amorphous SiO2 with 4.1 Si-CH3 per nm², C atom (in a molecule with no bond to the surface; bonded to 2 C and 2 Co) of intact adsorbed dicobalt hexacarbonyl tert-butylacetylene, coverage 0.69 per nm² by HSE06 ΔSCF on r2SCAN+rVV10 geometries (remark: not checked against measurements; one small patch, and a learned potential made the glass) → core-level C 1s binding-energy shift (relative to C bonded to 2 C and 2 Co in gaseous CCTBA) -0.93 eV